{"formula": "wurtzite aluminum nitride", "sg": "P6₃mc, no. 186", "case": "V_Al center, charge -1, spin 1, about Cs symmetry, nucleus: Al with 4 N at 1.86 to 1.90 Å, 1.89 Å from the atom with the most spin", "xc": "HSE", "remark": "the isotropic part lacks core polarization", "isotropic component of the aluminum-27 hyperfine interaction [MHz]": -12.4, "²⁷Al dipolar hyperfine coupling b (A∥ = a_iso + 2b) [MHz]": 0.58}
{"formula": "amorphous Al₂O₃ with 7.2 OH/nm²", "case": "MoCl5 adsorbed on a full inhibitor layer of trichloro(propyl)silane (bound by Si(nPr)Cl3 + H* → SiC3H7Cl2* + HCl; 2.7 per nm²), 1.11 nm² cell", "xc": "transition-state theory on r2SCAN+rVV10", "remark": "not checked against measurements; one patch of a glass that a learned potential made; the slab has a lower form; with estimated vibrations", "Arrhenius activation energy of molecular desorption at 400 °C [eV]": 0.68, "log10 of the frequency factor for molecular desorption in s⁻¹ at 400 °C": 16.5, "lg(k_des/s⁻¹), molecular desorption, T = 250 °C": 9.9, "lg(k_des/s⁻¹), molecular desorption, T = 400 °C": 11.4, "lg(k_des/s⁻¹), molecular desorption, T = 550 °C": 12.3}
{"formula": "an isolated pair of neutral Pt and Bi atoms", "case": "lowest electronic state found, the interaction energy over the bare nuclei's repulsion", "xc": "scalar-relativistic r2SCAN", "remark": "not checked against measurements; lacks spin-orbit coupling, which matters here", "screening function at r = 1.2 Å": 0.00212, "screening function at r = 1.3 Å": 0.00149, "screening function at r = 1.4 Å": 0.00103, "screening function at r = 1.5 Å": 0.000696, "screening function at r = 1.6 Å": 0.000450, "screening function at r = 1.8 Å": 0.000152}
{"formula": "glassy phosphosilicate network of composition Si₃₂P₄O₇₄ with 0.125 P atoms per Si", "case": "one NH3 molecule", "xc": "transition-state theory on PBE0-D3(BJ) on r2SCAN+rVV10 geometries", "remark": "not checked against measurements; the glass is a bond-switching model; uncertain by an order of magnitude or more; a real film may be far more permeable; in some cells a lower path may be missing", "decadic logarithm of the gas permeability coefficient in mol/(m s Pa), low-concentration limit, 200 °C, median of 5 model cells": -18.5, "decadic logarithm of the gas permeability coefficient in mol/(m s Pa), low-concentration limit, 400 °C, median of 5 model cells": -17.8, "decadic logarithm of the gas permeability coefficient in mol/(m s Pa), low-concentration limit, 900 °C, median of 5 model cells": -16.9}
{"formula": "amorphous InGaZnO₄", "case": "In atom (bonded to 5 O; 3.46 Å from the defect) at an O vacancy (charge +2; the missing O was bonded to 2 Ga and 1 Zn; nearest metals Ga at 2.3 Å, Zn at 2.4 Å, Ga at 2.4 Å, Ga at 3.1 Å and In at 3.5 Å)", "xc": "r²SCAN", "remark": "such values missed their lab check, which had only other elements; a learned potential made the glass", "¹¹⁵In NMR quadrupolar coupling parameter C_Q [MHz]": 156, "asymmetry parameter η of the electric field gradient tensor": 0.09}
{"formula": "gaseous Ti(SiH3)(NMe2)3", "xc": "PBE0-D3(BJ)", "R(Ti-Si), central atom-ligand [Å]": 2.607, "R(Ti-N), central atom-ligand [Å]": 1.878, "IAO atomic charge at the Ti center [e]": 1.17, "Bader partial charge on the Ti centre [e]": 1.93}
{"formula": "reaction Mo(NH2)(Cp)* → Mo(Cp)* + NH2* on Mo/N-terminated β-Mo2N(001)", "xc": "RPBE//rev-vdW-DF2", "activation energy from the adsorbed reactant [eV]": 0.97}
{"formula": "amorphous In-Ga-Zn oxide (In:Ga:Zn = 1:1:2)", "case": "O atom (bonded to 1 In, 1 Ga and 2 Zn at 1.94 to 2.14 Å), defect-free, quenched sample 5", "xc": "HSE06 on r2SCAN geometries", "remark": "such values missed their lab check; a learned potential made the glass", "C_Q(¹⁷O) [MHz]": 2.93}
{"formula": "amorphous In-Ga-Zn oxide (In:Ga:Zn = 5:1:6)", "case": "O atom (bonded to 4 In at 2.07 to 2.54 Å), defect-free, quenched sample 1", "xc": "LAK on r2SCAN geometries", "remark": "such values missed their lab check; a learned potential made the glass", "C_Q(¹⁷O) [MHz]": 3.38}
{"formula": "monoclinic P21/c HfO₂ doped with 18.8% Sn on the cation sites", "case": "stress-free, one quasi-random Hf26Sn6O64 cell", "xc": "r2SCAN+rVV10", "average dynamical charge of Sn, Born (transverse) [e]": 4.50, "average dynamical charge of Hf, Born (transverse) [e]": 5.11, "average dynamical charge of O, Born (transverse) [e]": -2.50}
{"formula": "CH₃N(CH₂)CH₂* → CH₃N(CH)CH₂* + H* on Al/Rh-terminated RhAl(110)", "xc": "optB88-vdW//rev-vdW-DF2", "remark": "the same calculation in rev-vdW-DF2 missed its lab check", "activation energy from the adsorbed reactant [eV]": 0.89}
{"formula": "zincite (zinc oxide)", "case": "Co_Zn center, charge +1, spin 2, about Cs symmetry, nucleus: O with 1 Co at 1.89 Å and 3 Zn at 2.02 to 2.03 Å, 1.89 Å from the atom with the most spin, mean of 3 alike", "xc": "r2SCAN on HSE06 geometries", "remark": "in a test radical the isotropic part was over 25% off the all-electron value", "isotropic ¹⁷O HFCC [MHz]": -17.5, "uniaxial hyperfine constant b of the oxygen-17 nucleus (A∥ = a + 2b) [MHz]": -3.57}
{"formula": "the reaction CCHCHCHC(C)CHC* + O* → CCHC(C)CHCCHC* + OH* on Ru(10-11)", "xc": "optB88-vdW//rev-vdW-DF2", "remark": "not checked against measurements", "reaction energy with each species adsorbed separately [eV]": 0.20}
{"formula": "gaseous Sc(SiMe3)Cl2", "case": "name: dichloro(trimethylsilyl)scandium", "xc": "ωB97M-V//ωB97X-D3(BJ)", "rms radius of the hole orbital for vertical ionization [Å]": 1.9}
{"formula": "solid Pd(C9H5F5NO)2 (C9H5F5NO has SMILES [O-]C(=Cc1ccccn1)C(F)(F)C(F)(F)F)", "case": "molecular crystal, space group P21/c, 2 formula units per primitive cell", "xc": "rev-vdW-DF2", "volumetric mass density [g/cm^3]": 2.081, "unique-axis cell parameter [Å]": 5.900}
{"formula": "amorphous Ta₂O₅ with 4.7 OH/nm²", "case": "band of the bend of OH bonded to Ta (mixed with the Ta-O stretch of OH bonded to Ta; the 3rd highest in wavenumber of 3 such; one mode per cell), 1.3 nm² cell", "xc": "GGA-PBEsol", "remark": "not checked against measurements; one small patch, and a learned potential made the glass; less sure, as it couples to atoms that were held", "infrared intensity I⊥ (per cell, field perpendicular to the surface plane) [km/mol]": 93}